Calculated properties

B2 CsBr
functional: rev-vdW-DF2
magnetic moment: 0.0 μB/atom